Computed values

Calculations on UCoSi [Pnma] with DFT-r2SCAN yield a computed band gap of 0.00 eV. With DFT-HSE06, we obtain for cristobalite-type BPO₄ [I4̄] a computed band gap of 9.48 eV. Calculations on KCs₂SbF₆ [P4/nmm] with DFT-HSE06 yield a computed band gap of 5.85 eV. Calculations on Ta4W2OsSi2 [I4/mcm] (no spin) with DFT-PBE yield a computed band gap of 0.00 eV. Calculations on LuLaCs₂O₄ [C2/m] with r2SCAN+rVV10 yield a computed band gap of 2.84 eV. With r2SCAN+U+rVV10, we obtain for Co2TiO4 [Fd-3m] a computed band gap of 2.59 eV. With DFT-HSE06, we obtain for ordered Cs₃Sb₀.₅As₀.₅ [R3̄m] a computed band gap of 1.45 eV. Calculations on Ta₈Li₈OS₁₅ [P3m1] with DFT-r2SCAN yield a computed band gap of 0.81 eV. With DFT-HSE06, we obtain for AlYTe₃ [I4̄m2] a computed band gap of 0.29 eV. Calculations on Ta₃MnO₅ [P1̄] with r2SCAN+U yield a computed band gap of 1.46 eV. With DFT-HSE06, we obtain for Ni2PtO6 [P-31m] a computed band gap of 2.09 eV. Calculations on Nb2Se3S [P3m1] with r2SCAN+D4 yield a computed band gap of 0.00 eV. Calculations on AlZnCsAs₂ [I4̄m2] with DFT-HSE06 yield a computed band gap of 1.17 eV. Calculations on Hf₅Lu₂Ba₅O₁₈ [P3] with DFT-HSE06 yield a computed band gap of 5.50 eV. With DFT-r2SCAN, we obtain for FeCo₂LiS₄ [Pc] a computed band gap of 0.64 eV. Calculations on La₂H₅ [I4₁/amd] with DFT-HSE06 yield a computed band gap of 0.00 eV. With DFT-HSE06, we obtain for Ir₂Sn₃S₃ [R3̄] a computed band gap of 0.34 eV. Calculations on TaBa₂TlO₆ [Fm3̄m] with DFT-HSE06 yield a computed band gap of 4.07 eV. With DFT-HSE06, we obtain for K₃SbS₃ [R3c] a computed band gap of 3.43 eV. With GW (G0W0 from r2SCAN), we obtain for Ba2AuSb [Fm-3m] (start: r²SCAN) a computed band gap of 1.17 eV. Calculations on CuCsF₅ [Cc] with DFT-r2SCAN yield a computed band gap of 0.89 eV. Calculations on ordered Rb₀.₅Na₀.₅Cu₃S₂ [P3̄m1] with DD-r2SCANH with spin-orbit coupling yield a computed band gap of 2.53 eV. Calculations on Ga₃In₂P₃S₃ [Pmm2] with DFT-HSE06 yield a computed band gap of 2.16 eV. With DFT-HSE06, we obtain for B₃AsO₆ [Pnn2] a computed band gap of 5.79 eV.